{"formula": "zincblende gallium phosphide", "case": "silver incorporated on the gallium sublattice", "xc": "DFT (r2SCAN)", "r_min(Ag–P), charge state q = 0 [Å]": 2.41, "off-centre displacement of the Ag atom at charge 0 [Å]": 0.05, "r_min(Ag–P), charge state q = -1 [Å]": 2.40, "off-centre displacement of the Ag atom at charge -1 [Å]": 0.03, "r_min(Ag–P), charge state q = -2 [Å]": 2.39, "off-centre displacement of the Ag atom at charge -2 [Å]": 0.03}
{"formula": "amorphous In-Ga-Zn oxide (In:Ga:Zn = 1:4:1)", "case": "O atom (bonded to 1 In and 2 Ga; 3.70 Å from the defect) at an O vacancy (charge 0; the missing O was bonded to 3 Ga; nearest metals Ga at 1.5 Å, Ga at 1.7 Å, Ga at 2.5 Å, Ga at 3.3 Å and Ga at 3.5 Å)", "xc": "DFT (r2SCAN)", "remark": "not checked against measurements; a learned potential made the glass; with the core hole its sign may differ", "initial-state ΔBE(O 1s) vs. the O mean in the defect-free film [eV]": 0.46, "initial-state oxygen 1s core-electron binding energy minus that of the same atom without the defect [eV]": -0.03}
{"formula": "second transition state in the aqueous cleavage of the Ge-O bond of Ge(OH)F2-OSiH3 (a cluster model of SiGe's oxide) by HF with H3O⁺", "case": "3 further explicit waters, etchant at 1 mol/L, its parts already together, associative path; at this point: Ge-O forms and H transfer", "xc": "B3LYP-D4/C-PCM", "length of the Ge–O bond to the leaving group [Å]": 1.856, "imag. freq. (abs. value) [cm⁻¹]": 81, "Ge···O distance for the bond being formed [Å]": 2.852, "angle between the forming bond and the leaving-group bond [deg]": 88}
{"formula": "amorphous In-Zn oxide (In:Zn = 1:2)", "case": "Zn atom (neighbours O at 1.95, 1.96 and 2.02 Å; H at 1.62 Å; nearest metal Zn at 2.65 Å; 1.62 Å from the defect) at an O vacancy holding one H (charge -1; as H on metal; the missing O was bonded to 3 Zn; nearest metals Zn at 1.7 Å, Zn at 1.7 Å, Zn at 2.8 Å, Zn at 3.1 Å and In at 3.1 Å)", "xc": "HSE06 ΔSCF on r²SCAN geometries", "remark": "not checked against measurements; a learned potential made the glass; it may ionize in a larger cell; metals trap two of the electrons, and in HSE06 such forms are almost never as stable as charge +1; includes a lasting rearrangement of the glass; without the cell's charged background, about 0.2 eV higher per unit of positive charge", "core-electron binding energy shift ΔCEBE of Zn 2p from the Zn mean in the defect-free film [eV]": 0.21}
{"formula": "Cl_i defect in amorphous In-Ga-Zn oxide, cation ratio In:Ga:Zn = 2:1:2", "case": "at a site where it rests at charge -1 as a chloride ion, with Cl bonded to Zn at 2.57 Å, Ga at 2.60 Å, Zn at 2.63 Å, In at 2.66 Å, In at 2.98 Å, Fermi level at the conduction band minimum, against ½Cl2", "xc": "HISS", "remark": "a learned potential made the glass; not checked against measurements; one site in one model", "formation energy of the defect in the -1 charge state [eV]": -0.96}
{"formula": "orthorhombic Hf₀.₅Zr₀.₅O₂ capacitor with TiN(111) electrodes", "case": "Ti atom (bonded to 1 O at 2.01 Å and 6 N at 2.17 to 2.24 Å; bonded to the added O; 2.5 Å into the electrode from the electrode's outer plane that the polarization points away from) at interstitial O (2.6 Å into the electrode from the electrode's outer plane that the polarization points towards) in a stack", "xc": "r²SCAN ΔSCF", "remark": "atoms' shifts narrowly missed their lab check; one small model of the interface; a lower structure may be missing; the stack's own moments are left out", "Ti 2p binding energy shift with respect to the same atom without the defect [eV]": 0.33}
{"formula": "hydroxylated monoclinic HfO2(-111), with 2.3 terminal OH and 2.3 bridging OH per nm²", "case": "loss peak (mostly the O-H stretch of hydrogen-bonded OH bonded to two Hf; the lower in wavenumber of 2 such) in the infrared difference spectrum (after less before, reacting groups only, field normal to the surface, 20 cm-1 line width) of the step O-H* + O-MoO2Cl* → (O)2MoO2* + HCl (earlier: MoO2Cl2 binds at O-H and loses Cl as HCl), 1.3 nm² cell", "xc": "r²SCAN+rVV10", "remark": "not checked against measurements; other bonds also changed, which the equation doesn't show; the product may have lower forms", "IR band strength lost per cell, taken as that of one line with the same peak amplitude [km/mol]": 22}
{"formula": "clean (110)-oriented molybdenum surface", "case": "one impact of a neutral 5 eV F atom, incident along the normal, on a line that passes 0.87 Å from Mo at the top and 0.84 Å from Mo 2.1 Å below the top, slab at 0 K, depths below the host's highest atom, negative above it", "xc": "r²SCAN molecular dynamics", "remark": "one trajectory, not a mean", "kinetic energy of the projectile at t = 1 fs [eV]": 7.46, "kinetic energy of the projectile at t = 8 fs [eV]": 8.85, "kinetic energy of the projectile at t = 14.5 fs [eV]": 9.25, "kinetic energy of the projectile at t = 21 fs [eV]": 2.86, "kinetic energy of the projectile at t = 23.7 fs [eV]": 3.48, "kinetic energy of the projectile at t = 32.1 fs [eV]": 6.69}